BaCu4Al8 (I4/mmm) / r2SCAN meta-GGA / average volume per atom 16.0 Å³/atom
Ba2O10P2Pu (C2/m, No. 12) / r2SCAN meta-GGA / average volume per atom 15.6 Å³/atom
intermetallic NiPdIn2 (P4/mmm, No. 123) / r2SCAN meta-GGA / average volume per atom 16.3 Å³/atom
intermetallic Sc2PdAl8 (P4/mmm, No. 123) / r2SCAN meta-GGA / average volume per atom 17.1 Å³/atom
intermetallic Ti2Zn (Cmcm, No. 63) / r2SCAN meta-GGA / average volume per atom 16.1 Å³/atom
ordered Cs0.5Rb1.5CrO4 (P-3m1, No. 164) / r2SCAN meta-GGA / average volume per atom 21.0 Å³/atom
intermetallic Zr2Zn2Sn (Cmmm, No. 65) / r2SCAN meta-GGA / average volume per atom 18.8 Å³/atom
plutonium zirconium fluoride (PuZrF7) (P21, No. 4) / r2SCAN meta-GGA / average volume per atom 16.9 Å³/atom
C24H8O6 (P21/c, No. 14) / r²SCAN+rVV10 / average volume per atom 9.6 Å³/atom
ordered Cs0.5K0.5InCl2 (P2/m, No. 10) / r²SCAN+rVV10 / average volume per atom 34.0 Å³/atom
intermetallic Hf6PtIn2 (P-62m, No. 189) / r2SCAN meta-GGA / average volume per atom 21.4 Å³/atom
TlMnGeSe3 (P21/m) / r²SCAN+rVV10 / average volume per atom 25.5 Å³/atom